With ωB97X-D3(BJ), we obtain for gaseous Fe(C6H6)(C4H6) (name: (benzene)(butadiene)iron) a minimum Fe–C distance between central atom and ligand of 1.992 Å, a longest Fe–C distance from the central atom to a ligand of 2.088 Å and a C4H6-Fe-C6H6 angle of 174 degrees.